Computed values

DFT-HSE06 run on corundum-type gallium(III) oxide, As at an interstitial site (As_i) (remark: a lower state may be missing; the guest may have taken a host atom's site; this method missed its lab check) finished: most positive thermodynamically stable charge state = 5 e